Calculated properties

Compound, Symmetry, Theory, Result
WSeS, Pm, Boltzmann equation in r²SCAN+rVV10, "proportion of κ_L due to wave-like phonon tunnelling at 300 K (Boltzmann equation, r2SCAN) 0.00 %; ratio of the largest to the smallest principal lattice thermal conductivity at 300 K in r2SCAN with van der Waals interactions 58.2; minimum principal component of κ_ph(300 K) from the BTE at the r²SCAN level 1.39 W/(m K); mean phonon Γ/ω (r2SCAN+vdW, 300 K) 0.2 %; lattice thermal conductivity (κ_xx + κ_yy + κ_zz)/3 at 300 K (r2SCAN, BTE) 48.61 W/(m K)"
monoclinic Y9HgTaMo5O32, P2, PBEsol, bulk modulus K 120 GPa